{"compound": "Fe₂Co₅Ni", "space_group": "P4/mmm", "method": "PW91", "density of states within about 0.2 eV of the Fermi level [states/eV per atom]": 1.095, "spin polarisation near the Fermi level [%]": -60.95, "largest spin moment on one atom [μB]": 2.387}
{"compound": "layered LiTiO2", "space_group": "R-3m", "method": "PBEsol", "density of states within about 0.2 eV of the Fermi level [states/eV per atom]": 0.397, "mean Fermi velocity [10⁵ m/s]": 3.862}
{"compound": "AgY₂Ge₂", "space_group": "P4/mbm", "method": "PBEsol", "remark": "doubtful: the average over energy may be far from the value at the Fermi level itself, and can even change the other way", "density of states within about 0.2 eV of the Fermi level [states/eV per atom]": 0.511}
{"compound": "cubic ZrN", "method": "PBEsol", "density of states within about 0.2 eV of the Fermi level [states/eV per atom]": 0.334, "mean Fermi velocity [10⁵ m/s]": 10.19}
{"compound": "PtNi₃Si₄", "space_group": "P4mm", "method": "PBEsol", "density of states within about 0.2 eV of the Fermi level [states/eV per atom]": 0.297}
{"compound": "rock-salt NbC", "space_group": "Fm-3m", "method": "PBE+SOC", "density of states within about 0.2 eV of the Fermi level [states/eV per atom]": 0.368, "mean Fermi velocity [10⁵ m/s]": 7.986}
{"compound": "cubic SrRuO₃", "system": "at 6 GPa", "observed": "SrRuO3 (perovskite, Pnma) at ambient pressure: ordered moment = 1.4 μB (for Ru, neutron diffraction)", "method": "PBE", "remark": "not the ground state", "density of states within about 0.2 eV of the Fermi level [states/eV per atom]": 0.434, "spin polarisation near the Fermi level [%]": -4.50, "largest spin moment on one atom [μB]": 1.018}
{"compound": "perovskite-type Sc₃InB", "system": "at 12 GPa", "method": "AM05", "density of states within about 0.2 eV of the Fermi level [states/eV per atom]": 1.091}
{"compound": "PtPdNi4", "space_group": "R-3m", "method": "PBE", "density of states within about 0.2 eV of the Fermi level [states/eV per atom]": 1.683, "spin polarisation near the Fermi level [%]": -41.04, "largest spin moment on one atom [μB]": 0.605}
{"compound": "Au₃Bi₂Sn", "space_group": "C2/m", "method": "PBEsol", "remark": "doubtful", "density of states within about 0.2 eV of the Fermi level [states/eV per atom]": 0.389}
{"compound": "AgSbV₂O₆", "space_group": "R3", "method": "TPSS", "density of states within about 0.2 eV of the Fermi level [states/eV per atom]": 0.558, "spin polarisation near the Fermi level [%]": 100, "largest spin moment on one atom [μB]": 1.265}
{"compound": "Ni₃Pd", "space_group": "Cmmm", "system": "at 16 GPa", "method": "PBE", "remark": "doubtful: the average over energy may be far from the value at the Fermi level itself, and can even change the other way", "density of states within about 0.2 eV of the Fermi level [states/eV per atom]": 1.362}